First-principles data

compound & symmetry & functional & formation energy [eV per atom] \\
\hline
Cs$_{2}$I$_{4}$Te & I4/mmm & hybrid DFT (HSE06) & -1.13 \\
Cs4Re6Se13 & C2/c & PET-OMat-S (machine-learned potential) & -0.68 \\
Al$_{4}$CrFe$_{5}$ & P4/mmm & DFT (PBEsol) & -0.29 \\
BaPtZn$_{3}$ & Cmc2$_{1}$ & PET-OMAD-S (machine-learned potential) & -0.37 \\